compound; symmetry; theory; result
monoclinic IrLa₄Pt₂; #12; r²SCAN; "Pt 5d orbital occupancy per atom 8.9; E_F-referenced center of mass of the occupied Pt 5d partial DOS -3.70 eV"
orthorhombic B₂C₂Mg; #58; GW (G0W0 from r²SCAN); calculated E_gap 2.41 eV
CsCaMnBr5; C2/c; HSE06; calculated minimum direct energy gap 5.30 eV
tetragonal AgHf₂NTi; #123; r²SCAN; "average Bader volume per Hf atom 15.1 Å3; average Bader volume per Ti atom 12.1 Å3; average Bader volume per Ag atom 26.3 Å3; average Bader volume per N atom 11.9 Å3"